Within optB88-vdW, a neutral Si vacancy (site 1 of 7) in TaTi7Si7Ge (space group Pm) (32-atom cell, from the pure elements) (remark: doubtful: it includes the strain energy of another functional's geometry) is found to have a formation energy E_f of 1.58 eV.

Within GGA-PBEsol, a neutral zirconium monovacancy in La2ScZrAs4 (space group P2/m) (32-atom supercell, referenced to the pure elements) is found to have a formation energy E_f of 4.98 eV.

A neutral Te-on-S antisite (site 2 of 2) in Zn4S3Te (space group P-4m2) (32-atom cell, from the pure elements) was studied in r²SCAN-L (remark: doubtful: it includes the strain energy of another functional's geometry), where its formation energy E_f equals 1.32 eV.

Within r²SCAN+rVV10, a neutral potassium-on-barium antisite defect in KBa2O6I (space group R-3) (30-atom supercell, referenced to the pure elements) (remark: doubtful: it includes the strain energy of another functional's geometry) is found to have a formation energy E_f of 4.86 eV.

A neutral Pt vacancy (site 4 of 4) in HfPt9Zn2 (space group P4/mmm) (24-atom cell, from the pure elements) was studied in r²SCAN+SOC (remark: doubtful: it includes the strain energy of another functional's geometry), where its formation energy E_f equals 1.63 eV.

Within HSE06+D3(BJ), a neutral indium interstitial in InGa7Te2Se6 (space group P3m1) (48-atom supercell, referenced to the pure elements) (remark: doubtful: it includes the strain energy of another functional's geometry) is found to have a formation energy E_f of 1.60 eV.

A neutral yttrium monovacancy in YAlSi (space group I41md) (30-atom supercell, referenced to the pure elements) was studied in r²SCAN, where its formation energy E_f equals 3.50 eV.

Within BEEF-vdW, a neutral nitrogen monovacancy (site 1 of 4) in YSc4AlN6 (space group C2/m) (36-atom supercell, referenced to the pure elements) (remark: doubtful: it includes the strain energy of another functional's geometry) is found to have a formation energy E_f of 3.08 eV.

A neutral tellurium-on-lead antisite defect (site 2 of 2) in Pb2TeO5 (space group P-1) (32-atom supercell, referenced to the pure elements) was studied in GGA-PBEsol, where its formation energy E_f equals -0.14 eV.

Within GGA-PBEsol, a neutral barium monovacancy in BaYPt2P2 (space group P-3m1) (24-atom supercell, referenced to the pure elements) is found to have a formation energy E_f of 3.82 eV.

A neutral selenium monovacancy in Li2HgSiSe4 (space group I-42m) (32-atom supercell, referenced to the pure elements) was studied in TM (remark: doubtful: it includes the strain energy of another functional's geometry), where its formation energy E_f equals 2.44 eV.

Within rVV10, a neutral tellurium monovacancy (site 4 of 6) in BiSb2GaTe6 (space group Cm) (30-atom supercell, referenced to the pure elements) is found to have a formation energy E_f of 0.96 eV.

Within PET-OMat-S (machine-learned potential), a neutral bismuth-on-calcium antisite defect in SrCaAgBi (space group F-43m) (32-atom supercell, referenced to the pure elements) is found to have a formation energy E_f of 1.83 eV.

Within LDA, a neutral titanium monovacancy (site 4 of 5) in Ti12AgZn3 (space group P4/mmm) (32-atom supercell, referenced to the pure elements) (remark: doubtful: it includes the strain energy of another functional's geometry) is found to have a formation energy E_f of 2.40 eV.

A neutral nickel monovacancy (site 3 of 5) in Mn3FeNi12 (space group Cmmm) (32-atom supercell, referenced to the pure elements) was studied in GGA-PBEsol, where its formation energy E_f equals 2.03 eV.

A neutral zinc monovacancy in Pd6ZnBi (space group P4/mmm) (32-atom supercell, referenced to the pure elements) was studied in vdW-DF3-opt2 (remark: doubtful: it includes the strain energy of another functional's geometry), where its formation energy E_f equals 2.83 eV.

A neutral lithium interstitial in ZrSiC2 (space group P3m1) (36-atom supercell, referenced to the pure elements) was studied in HSE (remark: doubtful: it includes the strain energy of another functional's geometry), where its formation energy E_f equals 0.76 eV.

A neutral gallium-on-indium antisite defect in InGa3P2As2 (space group P3m1) (32-atom supercell, referenced to the pure elements) was studied in r²SCAN, where its formation energy E_f equals -0.33 eV.

Within r²SCAN+SOC, a neutral boron monovacancy in In3BN4 (space group P-43m) (64-atom supercell, referenced to the pure elements) (remark: doubtful: it includes the strain energy of another functional's geometry) is found to have a formation energy E_f of 6.27 eV.

Within AM05, a neutral sulfur monovacancy in HfAg3S4 (space group P-43m) (32-atom supercell, referenced to the pure elements) (remark: doubtful: it includes the strain energy of another functional's geometry) is found to have a formation energy E_f of 1.55 eV.

Within rev-vdW-DF2, a neutral S-on-Se antisite (site 3 of 3) in Pb6SSe3Te2 (space group P4mm) (24-atom cell, from the pure elements) (remark: doubtful: it includes the strain energy of another functional's geometry) is found to have a formation energy E_f of -0.13 eV.

Within OFR2, a neutral sulfur-on-nitrogen antisite defect in Y4CNS2 (space group P-3m1) (32-atom supercell, referenced to the pure elements) (remark: doubtful: it includes the strain energy of another functional's geometry) is found to have a formation energy E_f of -0.20 eV.

A neutral aluminum monovacancy (8-fold site) in RhCu2Al3 (space group P-3m1) (36-atom supercell, referenced to the pure elements) was studied in GGA-PBEsol (remark: doubtful), where its formation energy E_f equals 1.74 eV.

A neutral aluminum-on-nitrogen antisite defect (site 2 of 2) in Zr4AlN3 (space group P63/mmc) (48-atom supercell, referenced to the pure elements) was studied in GGA-PBEsol, where its formation energy E_f equals 7.18 eV.

Within r²SCAN+rVV10, a neutral lithium interstitial in cadmium(II) selenide (CdSe) (space group R3m) (Se-rich limit, 24-atom supercell) (remark: doubtful: it includes the strain energy of another functional's geometry) is found to have a formation energy E_f of -0.11 eV.

Within LDA, a neutral Zn-on-Cu antisite in Ca3Cu2Zn2Sb4 (space group P-3m1) (44-atom cell, from the pure elements) (remark: doubtful: it includes the strain energy of another functional's geometry) is found to have a formation energy E_f of 0.38 eV.

A neutral magnesium-on-lithium antisite defect (next to 4 Li and 4 Si) in Li2MgSi (space group F-43m) (64-atom supercell, referenced to the pure elements) was studied in LDA (remark: doubtful: it includes the strain energy of another functional's geometry), where its formation energy E_f equals 0.56 eV.

A neutral copper monovacancy (next to 4 Al, 3 Cu and 4 Ir) in Ir2Cu3Al3 (space group P3m1) (32-atom supercell, referenced to the pure elements) was studied in r²SCAN+SOC (remark: doubtful: it includes the strain energy of another functional's geometry), where its formation energy E_f equals 0.42 eV.

Within GGA-PBEsol, a neutral germanium monovacancy in a sheet of NbGeTe4 (36-atom supercell, referenced to the pure elements) is found to have a formation energy E_f of 0.68 eV.

Within r²SCAN, a neutral Zn vacancy (site 4 of 5) in Cd2HgZn5S8 (space group P1) (32-atom cell, from the pure elements) is found to have a formation energy E_f of 4.47 eV.

A neutral oxygen interstitial in CsBiNb2O7 (space group Pmc21) (44-atom supercell, referenced to the pure elements) was studied in HSE, where its formation energy E_f equals 0.79 eV.

A neutral aluminum monovacancy (site 1 of 4) in Ti2TaRuAl4 (space group Pmm2) (32-atom supercell, referenced to the pure elements) was studied in r²SCAN+SOC (remark: doubtful: it includes the strain energy of another functional's geometry), where its formation energy E_f equals 2.69 eV.